r2SCAN meta-GGA run on Rb2GeW3O12 in C2, No. 5 finished: Rb 4p electron count per atom (filled states) = 6.0, mean energy of the filled rubidium 4p states measured from the valence band edge = -8.83 eV, Ge 4s electron count per atom (filled states) = 0.5, mean energy of the filled germanium 4s states measured from the valence band edge = -7.69 eV, Ge 4p electron count per atom (filled states) = 0.9, mean energy of the filled germanium 4p states measured from the valence band edge = -4.74 eV
r2SCAN meta-GGA run on CaAs3 in P-1 finished: single-crystal elastic constant C24 = -18.8 GPa, single-crystal elastic constant C25 = 6.9 GPa, single-crystal elastic constant C26 = 0.8 GPa, single-crystal elastic constant C34 = 12.9 GPa, single-crystal elastic constant C35 = -0.8 GPa, single-crystal elastic constant C36 = -6.3 GPa
r2SCAN meta-GGA run on Pd2PtGa in Fmmm, No. 69 (remark: metallic, and in good metals electrons carry most of the heat) finished: electronic thermal conductivity κe at 300 K estimated using the Wiedemann-Franz law = 31 W/(m·K), B/G ratio = 3.84, compressional wave velocity = 4.33 km/s, transverse speed of sound = 1.90 km/s, average sound velocity = 2.15 km/s, Debye characteristic temperature = 260 K, κL,min = 0.75 W/(m·K)
r2SCAN+rVV10 run on Sr6Sn2NS in Fm-3m, No. 225 finished: total magnetic moment per atom = 0.00 μB per atom